compound; case; functional; remark; result
unsupported (111) nanosheet comprising 5 cationic layers of m-Hf₀.₅Zr₀.₅O₂ (P21/c); 1×2 slab model, Hf and Zr on alternating atomic planes, nothing adsorbed; r2SCAN+rVV10; not checked against measurements; "average Bader charge on the cations of cation plane 1, counting inwards from the surface (mean of the two sides) 2.62 e; average Bader charge on the cations of cation plane 2, counting inwards from the surface (mean of the two sides) 2.67 e; average Bader charge on the cations of cation plane 3, counting inwards from the surface (mean of the two sides) 2.66 e"
isolated slab with 8 metal-atom layers built from bulk ferroelectric Pca21 HfO₂ in the (100) orientation; polar c axis, optimized in-plane lattice constants, as-cut surface areas used, unpassivated; r2SCAN+rVV10; not checked against measurements; "average Bader charge on the cations of cation plane 1, counting inwards from the surface (mean of the two sides) 2.59 e; average Bader charge on the cations of cation plane 2, counting inwards from the surface (mean of the two sides) 2.65 e; average Bader charge on the cations of cation plane 3, counting inwards from the surface (mean of the two sides) 2.66 e; average Bader charge on the cations of cation plane 4, counting inwards from the surface (mean of the two sides) 2.66 e"
substrate-free ZrO₂ film 8 cation layers thick, cut parallel to the (112) plane of the tetragonal P42/nmc crystal; reference cell for hkl: 3.6 × 3.6 × 5.2 Å, O → NH substitutions per face: 3 per 37 Å²; r2SCAN+rVV10; not checked against measurements; "average Bader charge on the cations of cation plane 1, counting inwards from the surface (mean of the two sides) 2.54 e; average Bader charge on the cations of cation plane 2, counting inwards from the surface (mean of the two sides) 2.61 e; average Bader charge on the cations of cation plane 3, counting inwards from the surface (mean of the two sides) 2.67 e; average Bader charge on the cations of cation plane 4, counting inwards from the surface (mean of the two sides) 2.69 e"